DFT results

Crystal; Space group; Case; Theory; Remark; Result
the reaction CH3CH2I* → CH3CHI* + H* on Ru(0001) precovered with 1.3 cod per nm²; -; 1.59 nm² cell, cod: 1,5-cyclooctadiene; optB88-vdW//rev-vdW-DF2; "the same calculation in rev-vdW-DF2 missed its lab check on clean surfaces' barriers; a lower path, on which other bonds change too, may exist; a reactant or product has no intact minimum; further bonds break past the saddle"; energy barrier for the surface reaction from the adsorbed initial state 0.98 eV
zinc-blende BP; #216; nitrogen at an interstitial site (N_i), charge -1, no free-carrier scattering; r2SCAN + T-matrix and Boltzmann transport; "this method missed its lab check on dopants that give free carriers; may not be converged in the phonon mesh; rough, as an atom is too loosely held to be harmonic"; "lattice contribution to the thermal conductivity at 300 K with 1 × 10¹⁷ defects per cm³ 471 W/(m·K); lattice component of the thermal conductivity at 300 K with 1 × 10¹⁸ defects per cm³ 462 W/(m·K); lattice thermal conductivity at 300 K for a defect concentration of 1 × 10¹⁹ cm⁻³ 412 W/(m·K); 300 K lattice thermal conductivity at a defect density of 1E20 cm-3 253 W/(m·K); lattice thermal conductivity κL (300 K, 1e21 defects/cm³) 96.8 W/(m·K)"
reaction Rh(MeCp)(chd)* + H* → Rh(chd)* + MeCpH* on Rh(211) precovered with 11.2 H per nm²; -; 1.78 nm² cell, MeCpH: 1-methylcyclopentadiene, chd: 1,3-cyclohexadiene; harmonic transition-state theory on RPBE//rev-vdW-DF2; "an adsorbate's ring lies on the surface, and has nearly left its metal; the barrier may be too low, as DFT didn't follow the whole path; only an estimate, as no saddle converged; may be too fast, as any rise to the separated fragments isn't counted"; "log10 of the site-normalized forward rate constant in s⁻¹ at unit coverages, 200 °C 4.1; log10 of the site-normalized forward rate constant in s⁻¹ at unit coverages, 300 °C 5.9; log10 of the site-normalized forward rate constant in s⁻¹ at unit coverages, 400 °C 7.1"
β-Si3N4; -; selenium substituting for nitrogen (Se_N), charge -2, spin 1/2, on the N site with 3 Si at a mean 1.74 Å, about C1 symmetry, nucleus: Si with 3 N at 1.78 to 1.81 Å and 1 Se at 2.33 Å, with the most spin; DD-PBE0 on HSE06 geometries; "this charge is never the stable one; the isotropic part lacks core polarization"; "Fermi-contact hyperfine coupling a for silicon-29 -444 MHz; b(²⁹Si) (A∥ = a + 2b) -33.8 MHz"
a Si dangling bond (backed by three Si) with added F near the interface of HfO2/SiO2 on Si(001) (model 2); -; 0.8 Å into the Si from interface 1, the upper (001) face of Si against SiO2; HSE06; "one site in one model; the site was built around H, so may be tight; a lower structure may be missing; not checked against measurements"; "energy gain on capture of a free F atom (positive if bound) without change of the charge state 0 5.69 eV; energy gained on binding a free fluorine atom when the Fermi level lies at the valence band maximum of silicon 5.64 eV; energy gained on binding a free fluorine atom when the Fermi level lies at silicon mid-gap 5.69 eV; energy gained on binding a free fluorine atom when the Fermi level lies at the conduction band minimum of silicon 5.37 eV"
dissociative step Si2H6* → 2 SiH3* on the Si-terminated NbSi2(10-12) slab precovered to 6.5 Br nm⁻²; -; 1.53 nm² cell; harmonic transition-state theory on rev-vdW-DF2; "this method missed its lab check on clean surfaces' barriers; the surface itself rearranges; the layer rearranges into a higher form than its reference, and a lower one may exist; only an estimate, as no saddle converged"; "log₁₀(k_−1/s⁻¹), reverse step, per site with θ = 1 for each reacting adsorbate, T = 300 °C -3.4; log10 of the probability of reaction per impinging gas molecule at 300 °C, provided the layer does not block it -15.9"
amorphous HfO2 film on a monolayer of WS2; -; "O atom (bonded to 2 Hf at 1.92 to 1.96 Å with an angle of 137°; 4.7 Å from the defect's centre; 6.6 Å into the amorphous HfO2 from the other interface) at an O vacancy (charge 0; 5.2 Å into the amorphous HfO2 from the interface) in a stack"; r2SCAN ΔSCF on HSE06+D3(BJ) geometries; "atoms' shifts narrowly missed their lab check; one small model of the interface"; O 1s CLS vs. the same atom with the defect absent -0.01 eV
ZrO2(-111) (monoclinic, hydroxylated, bridging OH at 4.5 nm⁻²); -; Cl atom (bonded to Si) of intact adsorbed SiCl4, coverage 0.75 per nm²; HSE06 ΔSCF on r2SCAN+rVV10 geometries; "not checked against measurements; partly dissociated, with a bond stretched by over 18%; a bond of the surface opens"; EB(Cl 2p3/2) − EB(Cl 2p3/2, Cl bonded to Si in SiCl4 gas) -3.47 eV
amorphous multicomponent oxide with In, Ga and Zn cations in a mole ratio of 4:1:1; -; "Ga atom (neighbours O at 1.82 and 1.83 Å; H at 1.72 Å; nearest metal In at 3.02 Å; 1.72 Å from the defect) with the most spin in its sphere at an O vacancy holding one H (charge 0; as H on metal; the missing O was bonded to 3 In; nearest metals Ga at 2.0 Å, In at 2.3 Å, In at 2.3 Å, In at 2.6 Å and In at 3.7 Å)"; HSE06 on r2SCAN geometries; "a learned potential made the glass; the structure isn't a minimum in HSE06; it may ionize in a larger cell; this form is never the stable one in HSE06"; "s-projected atomic spin population (PAW sphere) 0.108 electrons; p-orbital spin population in the atom's PAW sphere 0.113 electrons; d spin density integrated over the atom's PAW sphere 0.007 electrons"
amorphous phosphosilicate with a 1:8 phosphorus-to-silicon atom ratio (represented by Si32P4O74); -; reaction P=O + H2 → P(H)-OH of one molecule with one P=O bond, at one 1.45 Å bond picked as typical, with the attacked P bonded to O at 1.45, O at 1.57, O at 1.57 and O at 1.58 Å, and the double bond's O to 1 P; r2SCAN+rVV10; "not checked against measurements; the glass is a bond-switching model"; pre-reaction complex (PRC) formation energy from the free gas molecule and the empty glass host -0.11 eV
zinc-blende Si0.5Ge0.5; -; carbon–hydrogen complex (C_Si–H_i), an ordered alloy, net spin 1 μB at charge 0 and 0 μB at charge -1, in a metastable form at charge -1; DD-r2SCAN; the same atoms are lower as another defect; "acceptor level (0/-) above Ev 0.88 eV; acceptor level (0/-) below Ec 0.22 eV"
amorphous In-Zn oxide (In:Zn = 1:3); -; "O atom (bonded to 1 In and 3 Zn; 3.37 Å from the defect) at interstitial H (charge -1; as a hydroxyl; nearest metals In at 2.6 Å, Zn at 2.7 Å, In at 2.7 Å, Zn at 2.9 Å and Zn at 2.9 Å)"; r2SCAN; "such values missed their lab check; a learned potential made the glass; it may ionize in a larger cell; metals trap two of the electrons, and in HSE06 such forms are almost never as stable as charge +1; includes a lasting rearrangement of the glass"; "¹⁷O NMR quadrupolar coupling parameter C_Q 1.62 MHz; asymmetry ηQ of the quadrupole coupling tensor 0.25"
slab of Si(110) whose top-layer atoms are each capped with one H; -; "etch step (*Si)(*SiH)SiBr2 + HBr(g) → (*SiH)SiBr3 + *SiH (HBr breaking the Si-Si back bond; once the site has reacted with 1 HBr), 1.25 nm² cell"; rev-vdW-DF2//r2SCAN+rVV10; "r2SCAN+rVV10 missed its lab check on barriers; a lower path may exist"; "activation energy from the adsorbed state 1.68 eV; ETS (relative to separated reactants) 1.40 eV; Ea (reverse) 3.42 eV"
amorphous In-Ga-O with In:Ga = 2:1; -; "O atom (bonded to 2 In and 2 Ga; 3.35 Å from the defect) at an O vacancy holding one H (charge +1; as H on metal; the missing O was bonded to 4 In; nearest metals In at 2.2 Å, In at 2.2 Å, In at 2.4 Å, In at 2.6 Å and In at 3.6 Å)"; r2SCAN; "not checked against measurements; a learned potential made the glass; without the cell's charged background, about 0.2 eV higher per unit of positive charge; with the core hole its sign may differ"; "initial-state O 1s core-level shift (CLS) from the mean O binding energy in the defect-free film 0.39 eV; defect-induced initial-state shift in the O 1s binding energy of the same atom 0.00 eV"
amorphous multicomponent oxide with In, Ga and Zn cations in a mole ratio of 1:3:6; -; "O atom (bonded to 1 In and 3 Zn; 3.40 Å from the defect) at an O vacancy (charge 0; the missing O was bonded to 4 Zn; nearest metals Zn at 1.6 Å, Zn at 1.8 Å, Zn at 1.9 Å, Zn at 2.6 Å and Ga at 3.5 Å)"; r2SCAN; "such values missed their lab check; a learned potential made the glass"; "¹⁷O NMR quadrupolar coupling parameter C_Q 1.71 MHz; asymmetry ηQ of the quadrupole coupling tensor 0.39"
amorphous InGaZnO4 with a surface OH density of 6.9 nm⁻²; -; "band of the symmetric Si-O stretch of O bonded to Ga and Si (mixed with the Ga-O stretch of O bonded to Ga and Si; one mode per cell) at the reacting site after the step O-H* + O-SiH2(NHtBu)* → (O)2SiH2* + tBuNH2 (earlier: SiH2(NHtBu)2 binds at O-H and loses NHtBu as tBuNH2), 1.2 nm² cell"; rev-vdW-DF2; "one small patch, and a learned potential made the glass; the product may have lower forms"; average interatomic distance in the bonds that stretch 1.643 Å
Pt; #225; isolated 1.13 nm thick (111) slab, 5 atomic layers, with 7.5 H atoms/nm² adsorbed in an ordered layer on the top face; RPBE on rescaled PBEsol geometries; -; DOS(EF) normalised by the number of atoms in the conductor 2.61 states/(eV atom)
CaF2; #225; argon interstitial migration, path: the lowest for long-range travel, charge 0; PBEsol; not checked against measurements; "E_mig 0.98 eV; migration volume (positive if pressure raises the barrier) 3.4 Å³; minimum ∂Em/∂ε_biax over orientations, (001) plane, tensile strain positive -35 meV/%; rate of change of the diffusion barrier with equibiaxial tensile strain in the (001) plane, highest value over orientations -22 meV/%; smallest signed change in migration barrier per unit tensile strain over all orientations, uniaxial stress along [110] -57 meV/%; upper limit over orientations of the slope of hopping barrier versus tensile strain, uniaxial loading along [110] 46 meV/%"
decomposition of surface-bound IrCl3 to surface-bound IrCl2 and Cl on Si-terminated IrSi(011) (b < a < c) bearing an Si precoverage of 7.6 per nm²; -; 1.57 nm² cell; r2SCAN+rVV10//rev-vdW-DF2; "the same calculation in rev-vdW-DF2 missed its lab check on clean surfaces' barriers; an adsorbed state may be short-lived; it may split as it lands; no saddle, as the path falls straight to the products"; peak energy of the proposed reaction pathway with respect to the adsorbed reactant 0.12 eV
clean a-HfO2; -; etch step SF6(g) → F (on 1 Hf) + SF5 (on 1 Hf and 1 O) (SF6 breaking its S-F bond), 1.19 nm² cell; RPBE//r2SCAN+rVV10; "not checked against measurements; one patch of a glass that a learned potential made"; "E_ads of the reactant prior to reaction (more negative = stronger binding) 0.36 eV; reaction energy from the separated reactants to the product -0.55 eV; energy of the lowest-lying product found for the same dissociation relative to the separated reactants (connectivity may differ from that written) -1.21 eV"
Si-O bond-breaking step in wet etching of low-k OSG (modeled by the Si(CH3)2(OH)-OSiH3 cluster) by H3PO4 plus H3O⁺ in water; -; 3 further explicit waters, etchant at 1 mol/L, its parts already together, direct path with no adduct; ωB97M-V/SMD//B3LYP-D4; "this method missed its lab check; the change with temperature is unreliable"; "Δ‡G at 80 °C (greatest increase from the reactants or any preceding local minimum) 99.8 kJ mol⁻¹; log₁₀(k_TST/s⁻¹) per bond (80 °C, [preassociated etchant] = 1 M) -1.9; Δ‡G at 160 °C (greatest increase from the reactants or any preceding local minimum) 117.0 kJ mol⁻¹; log₁₀(k_TST/s⁻¹) per bond (160 °C, [preassociated etchant] = 1 M) -1.2"
polar orthorhombic (Pca21) HfO2 with Tm on 6.25% of the cation sites and compensating vacancies on 1.56% of the O sites; -; stress-free, one quasi-random Hf30Tm2O63 cell; r2SCAN+rVV10; -; "density (ρ) 10.404 g/cm3; effective polar phonon frequency ω_eff 306 cm^-1"
PtAl2; Fm-3m; interstitial Br, Br takes a site of Pt and pushes that atom out, under 1 bar each of HBr and H2, if no compound forms; PBEsol on rescaled r2SCAN geometries; "not checked against measurements; the lowest interstitial has a host atom off its site, which may take a high barrier to reach; in the undisturbed crystal it would dissolve less, bind to vacancies much more strongly and perhaps move faster"; "log10 of the bromine solubility (atoms per host atom) at 100 °C -22.7; log10 of the bromine solubility (atoms per host atom) at 400 °C -14.4; log10 of the bromine solubility (atoms per host atom) at 800 °C -10.5"
amorphous In-Zn-O with In:Zn = 2:1; -; "O atom (bonded to 2 In and 2 Zn; 3.09 Å from the defect) at an O vacancy with one H 3.7 Å away (charge -1; as H on metal; the missing O was bonded to 1 In and 2 Zn; the metals nearest to the vacant site are Zn at 1.7 Å, In at 1.8 Å, Zn at 1.8 Å, Zn at 3.0 Å and In at 3.4 Å)"; r2SCAN; "such values missed their lab check; a learned potential made the glass; it may ionize in a larger cell; metals trap two of the electrons, and in HSE06 such forms are almost never as stable as charge +1"; "¹⁷O NMR quadrupolar coupling parameter C_Q 4.49 MHz; asymmetry ηQ of the quadrupole coupling tensor 0.10"
amorphous multicomponent oxide with In, Ga and Zn cations in a mole ratio of 1:3:2; -; "O atom (neighbours Ga at 1.84 Å (which has 3 O), Ga at 1.89 Å (4 O), Zn at 2.01 Å (4 O); 1.87 Å from the defect) at an O vacancy with one H 3.8 Å away (charge -1; as H on metal; the missing O was bonded to 3 Ga; the metals nearest to the vacant site are Ga at 1.4 Å, In at 2.1 Å, Zn at 2.4 Å, Ga at 3.3 Å and Ga at 3.4 Å)"; HSE06 ΔSCF on r2SCAN geometries; "not checked against measurements; a learned potential made the glass; metals trap two of the electrons, and in HSE06 such forms are almost never as stable as charge +1; without the cell's charged background, about 0.2 eV higher per unit of positive charge"; ΔEB(O 1s) with respect to the pristine-film O average -0.51 eV
uncoated rutile-phase SnO2(110); -; ordered monolayer of the carboxylic acid C13H26O2 (R-COOH → RCOO* + H*, R = dodecyl, H* on a surface anion), 3.11 molecules per nm², 2 per cell; BEEF-vdW on rev-vdW-DF2 geometries; "not checked against measurements; sensitive to the slab's thickness"; monolayer formation energy per molecule from the uncoated substrate and the vapor (negative values favorable) -2.72 eV
stibnite Sb2S3; Pnma; Cd on Sb's site, on the 4c site with 6 S neighbours at a mean 2.84 Å; r2SCAN+rVV10 with HSE06 band edges; this method missed its lab check; "upper limit of the stable charge-state range 1 e; lowest stable charge state q -1 e"
GaAs; #216; O interstitial at the perfect screw (0°) dislocation, Burgers vector 1/2⟨110⟩, line along ⟨110⟩, core structure: glide set, reconstructed with a double period, one defect per 16.0 Å of line; HSE06 on r2SCAN geometries; the same calculation in r2SCAN missed its lab check in Si; "defect–dislocation interaction energy, attraction counted as positive, Fermi energy 0.17 eV above the valence band edge 2.21 eV; defect–dislocation interaction energy, attraction counted as positive, Fermi energy 1.16 eV above the valence band edge 2.21 eV"
alpha-GeSe; Pnma; Pt on Ge's site, with the pure elements as reservoirs; rev-vdW-DF2 with HSE06 band edges; not checked against measurements; "E_form (EF at midgap) 1.11 eV; stable charge state q at midgap EF 0.00 e"
amorphous In-Zn-O with In:Zn = 1:5; -; In atom (bonded to 5 O at 2.07 to 2.32 Å), defect-free, quenched sample 4; r2SCAN with semicore states; "such values missed their lab check, which had only other elements; a learned potential made the glass"; C_Q(¹¹⁵In) -296 MHz
aqueous cleavage of the Si-O bond of Si(OH)F2-OH by two HF; -; 3 further explicit waters, etchant at 1 mol/L, its parts already together, an alternative to the lowest path found, associative path; LC-ωPBE-D3(BJ)/SMD//B3LYP-D4; this method missed its lab check; Δ‡G at 25 °C (greatest increase from the reactants or any preceding local minimum) 42.8 kJ mol⁻¹
Cu substituting for one Ti atom at a depth of 4.5 Å in Ti(0001); -; -; rev-vdW-DF2; magnetic, but relaxed without spin; "perpendicular height of copper measured from the outermost atoms of the clean surface -4.53 Å; off-site displacement of Cu 0.01 Å; minimum Cu–Ti interatomic distance 2.79 Å; net Bader charge of Cu -1.28 e; maximal displacement magnitude among host atoms 0.12 Å"